Computed values

| compound | space group | method | result |
|---|---|---|---|
| ordered Hf₀.₈Zr₀.₂C | I4/m | DFT (r2SCAN) | ΔE_f -1.07 eV per atom |
| La2Ru3Ge5 | Ibam | DFT (r2SCAN) | ΔE_f -0.68 eV per atom |
| V₂NiTe₂O₁₀ | P-1 | Boltzmann equation in the hybrid HSE06 | HSE06 BTE fraction of phonon thermal conductivity arising from intermode tunneling at 300 K 14.90 %; average phonon linewidth-to-frequency ratio at 300 K from the Boltzmann transport equation with HSE06 2.83 % |
| NiMg₃₀YO₃₂ | P4/mmm | r²SCAN+U | crystal density 3.78 g cm⁻³; formation energy ΔE_cp relative to the most competing phases 61 meV/atom |